Calculated properties

PBE+D3(BJ) gives Ti3S5Se (P3m1) an elastic stiffness c33 of 56.73 GPa, an elastic stiffness c44 of 20.80 GPa and a VRH Poisson's ratio of 0.197. PBE+D3(BJ) predicts that In3GaSe4 (P3m1) has an elastic stiffness c33 of 35.13 GPa, an elastic stiffness c44 of 10.47 GPa and a VRH Poisson's ratio of 0.258.